Computed values

Calculations on a freestanding ZrO2 membrane with (-101) faces and 8 cation layers, derived from the monoclinic P21/c polymorph (adsorbate density 1 NH3/35 Å² on each face) with r2SCAN on r2SCAN+rVV10 geometries (remark: not checked against measurements) yield a surface energy σ (mean of both faces, relative to the crystal and free NH3 at 0 K) of 0.93 J m⁻², a ΔE vs. bulk m-phase (P21/c) and free NH3 at 0 K of 257.1 meV per cation and a reaction energy per NH3 taken up by the bare film (negative if exothermic) of -1.179 eV.

Calculations on a substrate-free Hf0.5Zr0.5O2 film 6 cation layers thick, cut parallel to the (100) plane of the non-polar Pbcn crystal (Miller indices referred to a 4.9 × 5.7 × 5.2 Å cell, alternating Hf and Zr planes, under -1.5% biaxial strain, clean surfaces) with LDA on r2SCAN+rVV10 geometries (remark: not checked against measurements; it may have no barrier to the lower form; only metastable) yield a surface energy σ (mean of both faces, relative to the equally strained crystal) of 2.15 J m⁻², an energy with respect to strain-free monoclinic bulk (P21/c) of 834.1 meV per cation and an absolute value of the vacuum-level discontinuity across the film of 0.40 eV.

Calculations on a free-standing HfO2 slab (parent phase: polar orthorhombic Pca21, orientation: (110), cation layers: 8) (bulk polarization along c, pristine surfaces) with HSE06 on r2SCAN+rVV10 geometries (remark: not checked against measurements) yield a surface energy σ (mean of both faces) of 1.67 J m⁻², a relative energy ΔE referenced to monoclinic P21/c bulk of 546.4 meV per cation, an energy of the uncleaved crystal above the bulk monoclinic phase (space group P21/c) of 72.4 meV per cation and an absolute value of the vacuum-level discontinuity across the film of 0.00 eV.